Calculated properties

According to DFT-PBE, MoC (P63mc) has a V/N of 11.8 Å³/atom.